First-principles data

Task: estimate the GW (G₀W₀@r2SCAN) result for α-B$_2$CaH$_8$ (Fddd, No. 70).
Answer: theoretical energy gap 8.49 eV

Q: What does GW (G₀W₀@r2SCAN) give for Ba$_5$P$_4$ (Cmce, No. 64)?
A: The theoretical energy gap is 1.67 eV.

Q: What does HSE06 give for MgO$_4$S (Pnma, No. 62)?
A: The theoretical energy gap is 8.01 eV.

Q: What does HSE06 give for CrMg$_5$Se$_6$ (C2/m, No. 12)?
A: The theoretical energy gap is 1.71 eV.

Task: estimate the r2SCAN result for Ga$_3$Nb$_2$ (Fdd2, No. 43).
Answer: theoretical energy gap 0.00 eV

Task: estimate the r2SCAN result for PtSi$_2$Sr$_2$ (C2/m, No. 12).
Answer: theoretical energy gap 0.00 eV

Task: estimate the HSE06 result for BeCr$_2$Se$_4$ (Fd-3m, No. 227).
Answer: theoretical energy gap 1.49 eV

Task: estimate the HSE06 result for H$_2$Na$_2$SSe (Pmc2$_1$, No. 26).
Answer: theoretical energy gap 3.80 eV

Q: What does HSE06 give for InPt$_2$Rh (P4/mmm, No. 123)?
A: The theoretical energy gap is 0.00 eV.

Task: estimate the r2SCAN+rVV10 result for MgWO4 (C2/c).
Answer: theoretical energy gap 4.23 eV
When MgWO4 (wolframite, P2/c) is measured, the band gap is 4.06 eV (direct, optical absorption).

Task: estimate the HSE06 result for CuS$_2$Sm (P2$_1$/c, No. 14) (remark: 4f levels left out).
Answer: theoretical energy gap 2.10 eV

Task: estimate the r2SCAN+U+rVV10 result for Cl$_6$IrNiRb (P312, No. 149).
Answer: theoretical energy gap 2.36 eV